DFT results

With RPBE//rev-vdW-DF2, we obtain for the surface reaction cyclo[CH2CH2CH2CHCH](ads) → cyclo[CH2CH2CHCHCH](ads) + H(ads) on Ir(100) a reaction barrier measured from the adsorbed reactant of 0.52 eV and a transition-state energy relative to the gas-phase reactant of -0.01 eV. Calculations on H2O* → OH* + H* on Mo(321) already carrying 1.2 × 10¹⁴ C6H6/cm² (surface cell area 1.67 nm²) with RPBE//rev-vdW-DF2 yield a reaction barrier measured from the adsorbed reactant of 0.64 eV and a reverse activation energy relative to the separately adsorbed products of 2.13 eV. With r2SCAN+rVV10//rev-vdW-DF2, we obtain for the reaction NH3* → NH2* + H* on Rh(211) precovered with 5.6 Cl per nm² (1.07 nm² cell) (remark: the same calculation in rev-vdW-DF2 missed its lab check on clean surfaces' barriers; the barrier may be too high, as the path starts above the reactants' lowest state; the layer rearranges into a higher form than its reference, and a lower one may exist; the slab's lower magnetic state isn't used) a reaction barrier measured from the adsorbed reactant of 1.68 eV, a reverse activation energy relative to the separately adsorbed products of 1.12 eV and a change in transition-state energy from the clean surface, with both energies relative to the gas of 0.54 eV. Calculations on the reaction Al(N(CH3)2)2(Cp)* → Al(N(CH3)2)2* + (Cp)* on Al-terminated Ni2Al3(10-11) with optB88-vdW//rev-vdW-DF2 (remark: the same calculation in rev-vdW-DF2 missed its lab check; an adsorbate's ring lies on the surface, and has nearly left its metal) yield a reaction barrier measured from the adsorbed reactant of 0.63 eV. With RPBE//rev-vdW-DF2, we obtain for SiH3Cl(ads) → SiH3(ads) + Cl(ads) over EtCp-precovered (1.9 per nm²) Ni/Si-terminated NiSi(111) (surface cell area 1.54 nm²) (remark: an adsorbed state may be short-lived; the reactant is unbound in this method, so this means little) a reaction barrier measured from the adsorbed reactant of 0.16 eV. With RPBE//rev-vdW-DF2, we obtain for the reaction Ta((CH3)3CN)(N(CH3)2)(NH2)* → Ta((CH3)3CN)(HN(CH3)2)(NH)* on N-terminated ε-TaN(10-11) a reaction barrier measured from the adsorbed reactant of 1.53 eV. With optB88-vdW//rev-vdW-DF2, we obtain for the reaction CH3N* → CH3* + N* on Mo/Si-terminated tetragonal MoSi2(110) (remark: the same calculation in rev-vdW-DF2 missed its lab check) a reaction barrier measured from the adsorbed reactant of 1.53 eV. Calculations on the reaction AlCl3* → AlCl2* + Cl* on Al/Ni-terminated NiAl(110) precovered with 3.7 (Cp) per nm² (surface cell area 1.64 nm²) with RPBE//rev-vdW-DF2 (remark: an adsorbed state may be short-lived; the saddle has no imaginary mode on a rigid slab) yield a reaction barrier measured from the adsorbed reactant of 2.03 eV. With rev-vdW-DF2, we obtain for the dissociation step Si3H8(a) → SiH3SiH2(a) + SiH3(a) on the Si-terminated NbSi2(10-12) slab with extra Si preadsorbed at an areal density of 13.7 nm⁻² (surface cell area 1.53 nm²) (remark: this method missed its lab check on clean surfaces' barriers; the layer has a lower arrangement that the search missed) a reaction barrier measured from the adsorbed reactant of 0.86 eV, a reverse activation energy relative to the separately adsorbed products of 1.90 eV and a transition-state energy relative to the gas-phase reactant of 0.26 eV. Calculations on CH3N(CH)CH* → CH3NCH* + CH* on Al/Ru-terminated RuAl(110) with RPBE//rev-vdW-DF2 yield a reaction barrier measured from the adsorbed reactant of 0.66 eV. With rev-vdW-DF2, we obtain for the reaction Ru(Me-amd)2(CO)2* → Ru(Me-amd)2(CO)* + CO* on Ru(0001) precovered with 10.1 H per nm² (1.59 nm² cell, Me-amd: N,N'-dimethylacetamidinate) (remark: this method missed its lab check on clean surfaces' barriers; the search may have missed a lower arrangement of the layer) a reaction barrier measured from the adsorbed reactant of 0.41 eV and a transition-state energy relative to the gas-phase reactant of -3.23 eV. Calculations on the reaction Hf(cyclo[CCHCHCHCH])CpCl* → HfCpCl* + cyclo[CCHCHCHCH]* on Hf/N-terminated HfN(100) with RPBE//rev-vdW-DF2 yield a reaction barrier measured from the adsorbed reactant of 1.36 eV. With r2SCAN+rVV10//rev-vdW-DF2, we obtain for the reaction Mo(PF3)* → Mo* + PF3* on Si-terminated Mo5Si3(110) (remark: the same calculation in rev-vdW-DF2 missed its lab check; a ligand is bound by another atom than usual) a reaction barrier measured from the adsorbed reactant of 1.28 eV. Calculations on the reaction AlH2(hfac)* → AlH(hfac)* + H* on Al/Cu-terminated η2-CuAl(001) (axes b < c < a) (hfac: hexafluoroacetylacetonate) with optB88-vdW//rev-vdW-DF2 (remark: the same calculation in rev-vdW-DF2 missed its lab check) yield a reaction barrier measured from the adsorbed reactant of 0.58 eV and a transition-state energy relative to the gas-phase reactant of -3.02 eV. With RPBE//rev-vdW-DF2, we obtain for dissociation of adsorbed ZrF2 into ZrF* and F* on Al-terminated ZrAl3(110) (D0₂₃ structure) (remark: the saddle has no imaginary mode on a rigid slab) a reaction barrier measured from the adsorbed reactant of 0.82 eV. Calculations on the reaction SiF* → F* + Si* on Co/Si-terminated CoSi2(110) with RPBE//rev-vdW-DF2 yield a reaction barrier measured from the adsorbed reactant of 1.68 eV. Calculations on the reaction Ni(CH2CHCH2)(Cp)* → Ni(CH2CCH2)(Cp)* + H* on Ni-terminated δ-Ni2Si(100) (axes b < a < c) precovered with 3.8 Cl per nm² (1.05 nm² cell) with RPBE//rev-vdW-DF2 (remark: the layer rearranges into a higher form than its reference, and a lower one may exist; the reactant is unbound in this method, so this means little) yield a reaction barrier measured from the adsorbed reactant of 1.31 eV. Calculations on the reaction Si3H8* → SiH3SiHSiH3* + H* on Si-terminated IrSi(011) (axes b < a < c) precovered with 7.6 Si per nm² (1.57 nm² cell) with RPBE//rev-vdW-DF2 (remark: the reactant is unbound in this method, so this means little) yield a reaction barrier measured from the adsorbed reactant of 0.21 eV. Calculations on the reaction CCHCHCHCO* → CHCHCHC* + CO* on Pt(111) with optB88-vdW//rev-vdW-DF2 (remark: the same calculation in rev-vdW-DF2 missed its lab check) yield a reaction barrier measured from the adsorbed reactant of 0.42 eV. With rev-vdW-DF2, we obtain for the reaction Al(CH3CH(CH2)CH3)(Me-amd)* → Al(Me-amd)* + CH3CH(CH2)CH3* on Al/Cu-terminated θ-CuAl2(101) (Me-amd: N,N'-dimethylacetamidinate) (remark: this method missed its lab check) a reaction barrier measured from the adsorbed reactant of 0.66 eV. Calculations on the reaction SiCl4* → SiCl3* + Cl* on Si-terminated TaSi2(10-12) precovered with 6.5 CH3O per nm² (1.53 nm² cell) with optB88-vdW//rev-vdW-DF2 (remark: the same calculation in rev-vdW-DF2 missed its lab check on clean surfaces' barriers; the barrier may be too high, as the path starts above the reactants' lowest state; the surface itself rearranges; the layer rearranges into a higher form than its reference, and a lower one may exist; the barrier may be too low, as DFT didn't follow the whole path) yield a reaction barrier measured from the adsorbed reactant of 1.24 eV and a transition-state energy relative to the gas-phase reactant of 0.80 eV.